{"formula": "Co2NiSi6", "sg": "P-3m1", "xc": "r2SCAN", "atomic volume [Å3/atom]": 12.6}
{"formula": "SnW3O9", "sg": "P6/mmm", "xc": "r2SCAN", "atomic volume [Å3/atom]": 13.8}
{"formula": "MgCoGe", "sg": "Pnma", "xc": "r2SCAN", "atomic volume [Å3/atom]": 14.6}
{"formula": "cadmium antimonide", "sg": "Pbca", "xc": "r²SCAN+rVV10", "theoretical density [g/cm3]": 6.74, "signed distance to the hull of all other phases (positive above) [meV atom⁻¹]": -40, "atomization energy per atom [eV per atom]": 2.14, "observed": "density = 6.92 g/cm³ (300 K)"}
{"formula": "Na2MgGeO4", "sg": "Pc", "xc": "r2SCAN", "remark": "without LO-TO splitting", "highest-frequency Γ mode without LO–TO splitting [cm^-1]": 788}
{"formula": "TiFeSb", "sg": "F-43m", "xc": "r2SCAN", "vF (rms) [10⁵ m/s]": 4.15}
{"formula": "ZrRhSi", "sg": "Pnma", "xc": "r2SCAN", "total magnetic moment per atom [μB per atom]": 0.00}
{"formula": "CsNaAc2O4", "sg": "P3m1", "xc": "PBEsol", "ΔEf [eV per atom]": -2.53}
{"formula": "Cs3NaTe2", "sg": "Cmcm", "xc": "PBEsol", "theoretical density [g/cm3]": 3.89}
{"formula": "Be10P2Se7", "sg": "P3m1", "xc": "DD-r²SCANH with spin-orbit coupling", "Eg^dir − Eg (DD-r2SCANH) [eV]": 0.87}
{"formula": "RbHClF", "sg": "Ima2", "xc": "GW (G0W0@r²SCAN)", "computed E_gap [eV]": 8.62}
{"formula": "MgZrRhTl", "sg": "F-43m", "xc": "HSE06", "computed E_gap [eV]": 0.70}
{"formula": "Hf2Ga", "sg": "I4/mcm", "xc": "r2SCAN", "theoretical density [g/cm3]": 12.06, "signed distance to the hull of all other phases (positive above) [meV atom⁻¹]": -9, "atomization energy per atom [eV per atom]": 5.65, "density of states at the Fermi level [per eV per atom]": 0.83}
{"formula": "1:2 ordered perovskite barium magnesium tantalate", "xc": "HSE06", "computed direct gap Eg^dir [eV]": 5.06}
{"formula": "ScHCl", "sg": "R-3m", "xc": "r²SCAN+rVV10", "width of the hyperbolic energy window [eV]": 0.17, "metric chroma (C*)": 15, "CIELAB L*": 63, "CIELAB a*": 9, "b* component in CIE L*a*b* color space": -12, "integrated solar absorptance A_sol of an optically flat surface [%]": 67}
{"formula": "Ag2Pb3Bi", "sg": "Fmm2", "xc": "r2SCAN", "atomic volume [Å3/atom]": 26.4}
{"formula": "ScMoC2", "sg": "Pmmn", "xc": "r²SCAN, from the Fermi surface", "mean free-carrier plasma frequency ωpl [eV]": 1.91}
{"formula": "Cs2AgSnCl5", "sg": "Ima2", "xc": "r2SCAN", "theoretical density [g/cm3]": 3.51, "signed distance to the hull of all other phases (positive above) [meV atom⁻¹]": 64, "atomization energy per atom [eV per atom]": 3.10}
{"formula": "Mg2SnS4", "sg": "I4/mmm", "xc": "r2SCAN", "theoretical density [g/cm3]": 3.47, "atomization energy per atom [eV per atom]": 3.68, "density of states at the Fermi level [per eV per atom]": 0.115, "observed": "Mg2SnS4 (orthorhombic, Pnma): density = 3.237 g/cm³ (single crystal, calculated from X-ray cell)"}
{"formula": "Hg2GeS4", "sg": "P-42m", "case": "temperature: 300", "xc": "r2SCAN", "lattice thermal conductivity along the most conductive direction at 300 K (BTE, r2SCAN) [W/m·K]": 0.87, "r2SCAN BTE phonon thermal conductivity κph in the direction of poorest heat conduction at 300 K [W/m·K]": 0.79, "max-to-min anisotropy ratio of the phonon thermal conductivity at 300 K from r²SCAN BTE calculations": 1.09, "directionally averaged lattice thermal conductivity κl at 300 K for a monoisotopic composition (Peierls–Boltzmann equation, r2SCAN) [W/m·K]": 0.85, "mean phonon Γ/ω at 300 K (r2SCAN BTE) [%]": 5.2, "off-diagonal share of the lattice thermal conductivity at 300 K from r2SCAN Boltzmann transport [%]": 12}
{"formula": "Ra3Au", "sg": "Immm", "case": "wavelength: 633, thickness: 10", "xc": "r²SCAN, for the best-conducting or the mean polarisation", "lowest plasmon resonance energy (max-conductivity or avg. polarization) [eV]": 4.04}
{"formula": "PbFCl-type strontium fluorobromide", "xc": "r2SCAN", "total magnetic moment per atom [μB per atom]": 0.00}
{"formula": "CaMgPb2", "sg": "P4/mmm", "case": "wavelength: 633, thickness: 10", "xc": "PBEsol, from the optical spectrum", "free-carrier plasma frequency ωp [eV]": 6.83}
{"formula": "sodium permanganate(001)", "sg": "I41/a", "xc": "HSE06, with the vacuum from r²SCAN", "ionization potential from the HSE06 hybrid functional [eV]": 8.86, "HSE06 electron affinity [eV]": 6.09}
{"formula": "SnBrF", "sg": "Ama2", "xc": "G0W0 with spin-orbit coupling", "computed E_gap [eV]": 4.61}
{"formula": "Zn5Sb2Br4", "sg": "C2", "xc": "r²SCAN+rVV10", "theoretical density [g/cm3]": 4.24, "atomization energy per atom [eV per atom]": 2.30}
{"formula": "YAlSi", "sg": "Cmcm", "xc": "PBEsol, quasi-harmonic to first order", "PBEsol coefficient of linear thermal expansion (CLTE) at 300 K, averaged over the three axes [ppm/°C]": 11.0, "DFT-PBEsol average linear TEC in the range 300–1000 K [ppm/°C]": 11.9, "PBEsol Grüneisen parameter γ at 300 K": 1.55}
{"formula": "ScPd3Ag", "sg": "Cmmm", "xc": "r2SCAN", "total magnetic moment per atom [μB per atom]": 0.00}
{"formula": "ThU3B8", "sg": "P6/mmm", "xc": "r2SCAN", "ΔEf [eV per atom]": -0.52}
{"formula": "Na2LiF3", "sg": "C2/m", "xc": "r2SCAN", "total magnetic moment per atom [μB per atom]": 0.00}
{"formula": "LiMg2Ta3O10", "sg": "Amm2", "xc": "r2SCAN", "electron effective mass m* [mₑ]": 1.40}
{"formula": "PbSn2O6", "sg": "Cm", "xc": "HSE06", "computed E_gap [eV]": 2.11}